1. the gas-phase reaction Hf(NMe2)2(OH)2 → Hf(NMe2)(OH)2 + NMe2: PBE0-D3(BJ) d_reactant(Hf-N), leaving ligand 2.031 Å, cumulative Wiberg-Mayer bond order of the leaving ligand to the remaining fragment 0.94, relaxed force constant of the bond that breaks 309 N/m, Σq_Bader over the atoms of the leaving ligand, reactant state -0.60 e, electronic dissociation energy to frozen fragments 396 kJ/mol
2. a-InGaZnO (In:Ga:Zn = 10:1:1), In atom (bonded to 6 O at 2.06 to 2.29 Å), non-defective cell, melt-quench realization 3: LAK on r2SCAN geometries (remark: such values missed their lab check, which had only other elements; a learned potential made the glass) ¹¹⁵In C_Q 226 MHz
3. isolated neutral Sn–Pb diatomic system, lowest state found, referenced to the free atoms: scalar-relativistic ωB97M-V (remark: not checked against measurements) interaction potential at an internuclear distance of 0.9 Å 562.1 eV, interaction potential at an internuclear distance of 1 Å 357.7 eV, interaction potential at an internuclear distance of 1.1 Å 227.9 eV
4. rutile-structured SnO2(110) after surface fluorination to 9.3 F/nm², reaction SnH* + F* + SiH4(g) → SnH2* + SiH3F(g) at a top Sn atom (originally bonded to 5 O and 1 F), surface area of 1.29 nm² per cell: r2SCAN+rVV10 (remark: not checked against measurements; a state may be metastable; sensitive to the slab's thickness) reaction energy of the ligand's uptake 1.42 eV
5. W (110), bare, reaction HfCl4 → HfCl3* + Cl* at a full inhibitor layer of C6H6 (bound by C6H6 → C6H5* + ½ H2; 2.7 per nm²), less one molecule per cell,, at a gas pressure of 10 Pa, in a 1.48 nm² simulation cell: transition-state theory on r2SCAN+rVV10 (remark: not checked against measurements; from a constrained structure, not a true saddle; the product can fall back, so it assumes a further step that takes 1 s; with estimated vibrations) log10(r_net / s⁻¹) per site at 150 °C, competing reactions neglected 1.0, log10(r_net / s⁻¹) per site at 250 °C, competing reactions neglected 0.9, log10(r_net / s⁻¹) per site at 350 °C, competing reactions neglected 0.8
6. 8-formula-unit perovskite SrHfO3 cell containing 2 Al in place of Hf and 1 vacant O site, lowest arrangement found, stress-free, space group Amm2, pseudocubic axes a ≤ b ≤ c, single domain at 0 K and fixed strain: LDA (remark: not checked against measurements) differential permittivity along c averaged over fields from −1 to +1 MV/cm 28.8, electric-field-induced polarisation in the c direction at 1 MV/cm 2.46 μC/cm², charged energy density for a c-axis field of 1 MV/cm 1.23 J/cm³
7. H2S adsorbed on hydroxylated monoclinic HfO2(-111), with 2.3 terminal OH and 2.3 bridging OH per nm², coverage 0.76 per nm², intact: HSE06-D3//r2SCAN+rVV10 (remark: not checked against measurements) ΔE_ads (negative means binding) -0.99 eV
8. beta-silicon nitride, vacancy-magnesium pair (V_N–Mg_Si), lowest-energy configuration for each charge state: HSE06 (remark: not checked against measurements) E_f(strained) − E_f(unstrained) for q = -1 at E_F = E_VBM, hydrostatic ΔV/V_0 = -1.5% 67 meV, E_f(strained) − E_f(unstrained) for q = -1 at E_F = E_VBM, hydrostatic ΔV/V_0 = +1.5% -87 meV, strain-induced shift in formation energy under -2% in-plane biaxial strain on (001), q = -1, E_F = E_VBM -110 meV, strain-induced shift in formation energy under +2% in-plane biaxial strain on (001), q = -1, E_F = E_VBM -105 meV, strain-induced shift in formation energy for the lowest-energy defect orientation, uniaxial stress along [100], -1% strain, q = -1, E_F = E_VBM -46 meV, strain-induced shift in formation energy for the lowest-energy defect orientation, uniaxial stress along [100], +1% strain, q = -1, E_F = E_VBM -68 meV